At the DD-r2SCAN level, an Au-on-Zr substitution (Au_{Zr}) in monoclinic zirconium(IV) oxide (N↑ − N↓ equivalent to 1 μB at q = -4 and 0 μB at q = -5) (remark: it has rearranged away from the named sites; one charge is never the lowest (negative U); an unsure charge correction; the host also self-traps holes; such values missed their lab check) shows a vertical emission energy for radiative capture of a hole by the defect in charge state -5 of 3.24 eV and an E_opt (vertical), hole photoionization to the valence band from charge -4 of 5.88 eV.

At the r²SCAN level, a Sn-on-Hf substitution complexed with a Ta-on-Hf substitution (Sn_{Hf}–Ta_{Hf}) in monoclinic hafnium(IV) oxide (#14) (N↑ − N↓ equivalent to 1 μB at q = -2 and 2 μB at q = -3) (remark: the pair isn't bound at some charges; one charge would lose its carrier to a band; the host also self-traps holes; such energies were too low in their lab check) shows a vertical emission energy for radiative capture of a hole by the defect in charge state -3 of 4.00 eV.

According to DD-r2SCAN, a Cu-on-Si substitution (Cu_{Si}) in 3C-carborundum (#216) (N↑ − N↓ equivalent to 2 μB at q = -1 and 1 μB at q = -2) (remark: the spin is unsure; such values missed their lab check) has a vertical optical emission energy, conduction band to defect, charge -1 before capture of 0.20 eV, a vertical excitation energy from the defect level to the CBM, initial charge state -2 of 0.74 eV, a vertical emission energy for radiative capture of a hole by the defect in charge state -2 of 1.86 eV and an E_opt (vertical), hole photoionization to the valence band from charge -1 of 2.40 eV.